Simulation summary

Li2CeLuF8 (I-4, #82) by r²SCAN+U shifted to the HSE06 gap → photon energy hν at the 1 per micron onset of direct absorption 6.94 eV, theoretical E_onset − E_g 2.07 eV, photon energy hν at the 10 per micron onset of direct absorption 6.99 eV, direct absorption coefficient at 589 nm 0.00 per μm, ideal solar cell efficiency for a 0.5 μm thick absorber with direct absorption only 0.0 %
C6H9FO4 (P212121) by r²SCAN+rVV10 shifted to the HSE06 gap → photon energy hν at the 1 per micron onset of direct absorption 6.09 eV, theoretical E_onset − E_g 0.11 eV, photon energy hν at the 10 per micron onset of direct absorption 6.82 eV, direct absorption coefficient at 589 nm 0.00 per μm, ideal solar cell efficiency for a 0.5 μm thick absorber with direct absorption only 0.0 %
K2TlNpO5 (Immm) by r²SCAN shifted to the HSE06 gap → photon energy hν at the 1 per micron onset of direct absorption 3.17 eV, theoretical E_onset − E_g 0.42 eV, photon energy hν at the 10 per micron onset of direct absorption 3.95 eV, direct absorption coefficient at 589 nm 0.00 per μm, ideal solar cell efficiency for a 0.5 μm thick absorber with direct absorption only 2.7 %
C8H22CeCl3O3 (P-1, #2) by r²SCAN+rVV10 shifted to the HSE06 gap → photon energy hν at the 1 per micron onset of direct absorption 6.86 eV, theoretical E_onset − E_g 2.22 eV, photon energy hν at the 10 per micron onset of direct absorption 8.38 eV, direct absorption coefficient at 589 nm 0.00 per μm, ideal solar cell efficiency for a 0.5 μm thick absorber with direct absorption only 0.0 %
SnGe2F6 (C2/c) by r²SCAN+rVV10 shifted to the HSE06 gap → photon energy hν at the 1 per micron onset of direct absorption 4.98 eV, theoretical E_onset − E_g 0.38 eV, photon energy hν at the 10 per micron onset of direct absorption 5.34 eV, direct absorption coefficient at 589 nm 0.00 per μm, ideal solar cell efficiency for a 0.5 μm thick absorber with direct absorption only 0.0 %
RbNa2Tl3Cl6 (C2/m) by r²SCAN+rVV10 shifted to the HSE06 gap → photon energy hν at the 1 per micron onset of direct absorption 4.42 eV, theoretical E_onset − E_g 0.23 eV, photon energy hν at the 10 per micron onset of direct absorption 4.94 eV, direct absorption coefficient at 589 nm 0.00 per μm, ideal solar cell efficiency for a 0.5 μm thick absorber with direct absorption only 0.0 %
CsTlSiF6 (P312) by r²SCAN shifted to the HSE06 gap → photon energy hν at the 1 per micron onset of direct absorption 6.01 eV, theoretical E_onset − E_g 0.30 eV, photon energy hν at the 10 per micron onset of direct absorption 6.01 eV, direct absorption coefficient at 589 nm 0.00 per μm, ideal solar cell efficiency for a 0.5 μm thick absorber with direct absorption only 0.0 %
SrSc2Si3O10 (P21/m, #11) by r²SCAN shifted to the HSE06 gap → photon energy hν at the 1 per micron onset of direct absorption 6.94 eV, theoretical E_onset − E_g 0.15 eV, photon energy hν at the 10 per micron onset of direct absorption 7.01 eV, direct absorption coefficient at 589 nm 0.00 per μm, ideal solar cell efficiency for a 0.5 μm thick absorber with direct absorption only 0.0 %
Na2PHS4 (Pmn21, #31) by r²SCAN+rVV10 shifted to the HSE06 gap → photon energy hν at the 1 per micron onset of direct absorption 3.82 eV, theoretical E_onset − E_g 0.52 eV, photon energy hν at the 10 per micron onset of direct absorption 4.69 eV, direct absorption coefficient at 589 nm 0.00 per μm, ideal solar cell efficiency for a 0.5 μm thick absorber with direct absorption only 0.2 %
IF7 (Aea2, #41) by r²SCAN+rVV10 shifted to the HSE06 gap → photon energy hν at the 1 per micron onset of direct absorption 4.86 eV, theoretical E_onset − E_g 0.61 eV, photon energy hν at the 10 per micron onset of direct absorption 5.58 eV, direct absorption coefficient at 589 nm 0.00 per μm, ideal solar cell efficiency for a 0.5 μm thick absorber with direct absorption only 0.0 %
ZnAu2F12 (C2/c, #15) by r²SCAN shifted to the HSE06 gap → photon energy hν at the 1 per micron onset of direct absorption 4.16 eV, theoretical E_onset − E_g 0.15 eV, photon energy hν at the 10 per micron onset of direct absorption 4.38 eV, direct absorption coefficient at 589 nm 0.00 per μm, ideal solar cell efficiency for a 0.5 μm thick absorber with direct absorption only 0.0 %
La2NiO4 (Cmce) by r²SCAN+U shifted to the HSE06 gap → photon energy hν at the 1 per micron onset of direct absorption 4.38 eV, theoretical E_onset − E_g 0.96 eV, photon energy hν at the 10 per micron onset of direct absorption 5.15 eV, direct absorption coefficient at 589 nm 0.00 per μm, ideal solar cell efficiency for a 0.5 μm thick absorber with direct absorption only 0.0 %
ZnMnIn2O6 (R3, #146) by r²SCAN+U shifted to the HSE06 gap → photon energy hν at the 1 per micron onset of direct absorption 3.49 eV, theoretical E_onset − E_g 0.16 eV, photon energy hν at the 10 per micron onset of direct absorption 3.69 eV, direct absorption coefficient at 589 nm 0.00 per μm, ideal solar cell efficiency for a 0.5 μm thick absorber with direct absorption only 1.2 %
C3H10ClNO3 (P212121, #19) by r²SCAN+rVV10 shifted to the HSE06 gap → photon energy hν at the 1 per micron onset of direct absorption 6.89 eV, theoretical E_onset − E_g 0.07 eV, photon energy hν at the 10 per micron onset of direct absorption 7.33 eV, direct absorption coefficient at 589 nm 0.00 per μm, ideal solar cell efficiency for a 0.5 μm thick absorber with direct absorption only 0.0 %
SrPbGa4O8 (Imm2) by r²SCAN shifted to the HSE06 gap → photon energy hν at the 1 per micron onset of direct absorption 4.78 eV, theoretical E_onset − E_g 0.00 eV, photon energy hν at the 10 per micron onset of direct absorption 4.94 eV, direct absorption coefficient at 589 nm 0.00 per μm, ideal solar cell efficiency for a 0.5 μm thick absorber with direct absorption only 0.0 %
La2AgF8 (C2/m, #12) by r²SCAN shifted to the HSE06 gap → photon energy hν at the 1 per micron onset of direct absorption 3.18 eV, theoretical E_onset − E_g 0.13 eV, photon energy hν at the 10 per micron onset of direct absorption 3.18 eV, direct absorption coefficient at 589 nm 0.00 per μm, ideal solar cell efficiency for a 0.5 μm thick absorber with direct absorption only 0.4 %
KFeO2 (Pbca) by r²SCAN+U shifted to the HSE06 gap → photon energy hν at the 1 per micron onset of direct absorption 4.74 eV, theoretical E_onset − E_g 0.00 eV, photon energy hν at the 10 per micron onset of direct absorption 4.76 eV, direct absorption coefficient at 589 nm 0.00 per μm, ideal solar cell efficiency for a 0.5 μm thick absorber with direct absorption only 0.0 %
TlInAs2O7 (P-1, #2) by r²SCAN shifted to the HSE06 gap → photon energy hν at the 1 per micron onset of direct absorption 4.82 eV, theoretical E_onset − E_g 0.10 eV, photon energy hν at the 10 per micron onset of direct absorption 5.08 eV, direct absorption coefficient at 589 nm 0.00 per μm, ideal solar cell efficiency for a 0.5 μm thick absorber with direct absorption only 0.0 %
AgNO3 phase II by r²SCAN shifted to the HSE06 gap → photon energy hν at the 1 per micron onset of direct absorption 4.15 eV, theoretical E_onset − E_g 0.36 eV, photon energy hν at the 10 per micron onset of direct absorption 4.63 eV, direct absorption coefficient at 589 nm 0.00 per μm, ideal solar cell efficiency for a 0.5 μm thick absorber with direct absorption only 0.0 %
C14H8Cl2N4 (P21/c) by r²SCAN+rVV10 shifted to the HSE06 gap → photon energy hν at the 1 per micron onset of direct absorption 2.95 eV, theoretical E_onset − E_g 0.00 eV, photon energy hν at the 10 per micron onset of direct absorption 3.85 eV, direct absorption coefficient at 589 nm 0.00 per μm, ideal solar cell efficiency for a 0.5 μm thick absorber with direct absorption only 3.3 %
NaBiWO4(SeO4) (I-4, #82) by r²SCAN shifted to the HSE06 gap → photon energy hν at the 1 per micron onset of direct absorption 5.14 eV, theoretical E_onset − E_g 0.03 eV, photon energy hν at the 10 per micron onset of direct absorption 5.23 eV, direct absorption coefficient at 589 nm 0.00 per μm, ideal solar cell efficiency for a 0.5 μm thick absorber with direct absorption only 0.0 %
Na2In2B2P4O16(OH)2 (P21/c, #14) by r²SCAN shifted to the HSE06 gap → photon energy hν at the 1 per micron onset of direct absorption 7.03 eV, theoretical E_onset − E_g 0.64 eV, photon energy hν at the 10 per micron onset of direct absorption 7.70 eV, direct absorption coefficient at 589 nm 0.00 per μm, ideal solar cell efficiency for a 0.5 μm thick absorber with direct absorption only 0.0 %
NaLiPbCl4 (Imma, #74) by r²SCAN shifted to the HSE06 gap+SOC → photon energy hν at the 1 per micron onset of direct absorption 4.29 eV, theoretical E_onset − E_g 0.26 eV, photon energy hν at the 10 per micron onset of direct absorption 4.40 eV, direct absorption coefficient at 589 nm 0.00 per μm, ideal solar cell efficiency for a 0.5 μm thick absorber with direct absorption only 0.0 %
BaCa2Zr2O7 (Imm2, #44) by r²SCAN shifted to the HSE06 gap → photon energy hν at the 1 per micron onset of direct absorption 5.11 eV, theoretical E_onset − E_g 0.60 eV, photon energy hν at the 10 per micron onset of direct absorption 5.77 eV, direct absorption coefficient at 589 nm 0.00 per μm, ideal solar cell efficiency for a 0.5 μm thick absorber with direct absorption only 0.0 %
Bi3AlO6 (Cmc21) by r²SCAN shifted to the HSE06 gap+SOC → photon energy hν at the 1 per micron onset of direct absorption 3.29 eV, theoretical E_onset − E_g 0.12 eV, photon energy hν at the 10 per micron onset of direct absorption 3.49 eV, direct absorption coefficient at 589 nm 0.00 per μm, ideal solar cell efficiency for a 0.5 μm thick absorber with direct absorption only 2.2 %
Sr2Ga2O5 (Pbca) by r²SCAN shifted to the HSE06 gap → photon energy hν at the 1 per micron onset of direct absorption 4.91 eV, theoretical E_onset − E_g 0.08 eV, photon energy hν at the 10 per micron onset of direct absorption 5.59 eV, direct absorption coefficient at 589 nm 0.00 per μm, ideal solar cell efficiency for a 0.5 μm thick absorber with direct absorption only 0.0 %
12H-Na2Ba6Ru2V2O17 by r²SCAN shifted to the HSE06 gap → photon energy hν at the 1 per micron onset of direct absorption 2.94 eV, theoretical E_onset − E_g 0.04 eV, photon energy hν at the 10 per micron onset of direct absorption 3.06 eV, direct absorption coefficient at 589 nm 0.00 per μm, ideal solar cell efficiency for a 0.5 μm thick absorber with direct absorption only 4.3 %
Ca2NBr (R-3m, #166) by r²SCAN shifted to the HSE06 gap → photon energy hν at the 1 per micron onset of direct absorption 3.57 eV, theoretical E_onset − E_g 0.02 eV, photon energy hν at the 10 per micron onset of direct absorption 4.02 eV, direct absorption coefficient at 589 nm 0.00 per μm, ideal solar cell efficiency for a 0.5 μm thick absorber with direct absorption only 1.0 %
C14H26Cl8Cu2N4O2 (P-1, #2) by r²SCAN+rVV10 shifted to the HSE06 gap → photon energy hν at the 1 per micron onset of direct absorption 3.31 eV, theoretical E_onset − E_g 0.00 eV, photon energy hν at the 10 per micron onset of direct absorption 3.35 eV, direct absorption coefficient at 589 nm 0.00 per μm, ideal solar cell efficiency for a 0.5 μm thick absorber with direct absorption only 1.3 %
Pb(PF6)Br (P1) by r²SCAN shifted to the HSE06 gap+SOC → photon energy hν at the 1 per micron onset of direct absorption 3.88 eV, theoretical E_onset − E_g 0.24 eV, photon energy hν at the 10 per micron onset of direct absorption 3.88 eV, direct absorption coefficient at 589 nm 0.00 per μm, ideal solar cell efficiency for a 0.5 μm thick absorber with direct absorption only 0.1 %
Rb3PbZn2F9 (P-3m1) by r²SCAN shifted to the HSE06 gap+SOC → photon energy hν at the 1 per micron onset of direct absorption 5.53 eV, theoretical E_onset − E_g 0.38 eV, photon energy hν at the 10 per micron onset of direct absorption 5.53 eV, direct absorption coefficient at 589 nm 0.00 per μm, ideal solar cell efficiency for a 0.5 μm thick absorber with direct absorption only 0.0 %
C14H14CuN4O8 (P-1, #2) by r²SCAN+rVV10 shifted to the HSE06 gap → photon energy hν at the 1 per micron onset of direct absorption 4.49 eV, theoretical E_onset − E_g 0.41 eV, photon energy hν at the 10 per micron onset of direct absorption 5.22 eV, direct absorption coefficient at 589 nm 0.00 per μm, ideal solar cell efficiency for a 0.5 μm thick absorber with direct absorption only 0.0 %